Computed values

| Compound | System | Theory | Remark | Mean Born dynamical charge of lithium in the a direction [e] | Mean Li BEC along b [e] | Site-averaged BEC of Li along c [e] | Mean Born dynamical charge of zirconium in the a direction [e] | Mean Zr BEC along b [e] | Site-averaged BEC of Zr along c [e] |
|---|---|---|---|---|---|---|---|---|---|
| perovskite SrZrO₃ supercell of 8 formula units with 1 Sr replaced by La and another 1 by Li | lowest-energy configuration found, zero stress, space group Pm, pseudocubic axes with a ≤ b ≤ c | PBEsol on r2SCAN+rVV10 geometries | not checked against measurements | 1.26 | 1.17 | 1.05 | 5.91 | 5.86 | 5.79 |